{"compound": "a-In-Ga-O (cation ratio In:Ga = 1:1)", "system": "O atom (neighbours Ga at 1.86 Å (which has 4 O), In at 2.12 Å (5 O), In at 2.14 Å (5 O); 2.19 Å from the defect) at an O vacancy (charge +2; the missing O was bonded to 1 In and 2 Ga; nearest metals Ga at 1.8 Å, Ga at 2.3 Å, In at 2.5 Å, In at 3.1 Å and In at 3.4 Å), 1 eV broadening applied, energy calibrant: measured ZnO peak", "method": "r²SCAN with a full core hole", "remark": "not checked against measurements; a learned potential made the glass", "O K-edge σ_abs at peak 1 of 2 [Mb]": 1.05, "O K-edge absorption cross section at the 2nd of 2 peaks [Mb]": 0.42}